At the DFT-r2SCAN level, O solute atom at the [001] symmetric tilt Σ5 (310) grain boundary in face-centred cubic Ir (solute concentration at the boundary of 1 atom/0.94 nm²) (remark: only its sign was checked against measurements) shows a solute-induced change in the work of separation per solute atom in the Rice-Wang model, solute staying where cleavage leaves it (negative = embrittling) of -2.62 eV and a solute-induced change in work of separation, without solute migration to a more stable surface site of -0.45 J m-2.